Computed values

r2SCAN with HSE06 band edges predicts that Al on Si's site in In2Si2O7 (C2/m) (in the growth that favours it most) (remark: further charges may be stable) has an E_f(q = 0, EF = E_VBM) of 2.20 eV and an E_f(q = -1, EF = E_VBM) of 3.60 eV.
r²SCAN predicts that the (110) surface plane of cubic ZrAuIn (F-43m) (terminated by ZrAuIn over ZrAuIn, from the bulk band edges) has an ionization potential (IP) of 4.6 eV.
r²SCAN gives the (001) surface of Y6As3PSe2 (C2/m) (ending in As over Y and Se) a work function Φ of 4.6 eV.
HSE06 gives a vacancy on the Ga sublattice neighboring a S-on-O substitution (VGa–SO) in monoclinic Ga2O3 (remark: S_O–v_Ga can rearrange into a lower defect; shallow levels aren't counted) a minimum stable charge of -3 e.